Simulation summary

transition-state theory on optB88-vdW//r2SCAN+rVV10 predicts that the reaction O-H* + InMe3 → O-InMe2* + CH4 (InMe3 = trimethylindium) at a full inhibitor layer of (dimethylamino)trimethylsilane (bound by SiMe3(NMe2) + H* → SiC3H9* + C2H7N; 2.5 per nm²), less one molecule per cell, on non-crystalline HfO$_2$ with 6.7 surface OH groups per square nanometer (1.19 nm² cell, gas at 10 Pa) (remark: not checked against measurements; one patch of a glass that a learned potential made; with estimated vibrations) has an Arrhenius activation energy of the reaction from the adsorbed state at 250 °C of 0.82 eV, a log10 of the rate constant from the adsorbed state in s⁻¹ at 250 °C of 5.3, a decadic logarithm of the reverse reaction rate constant, k in s⁻¹, at 250 °C of 3.0 and a log10 of the reaction probability per surface collision at 250 °C of -3.2.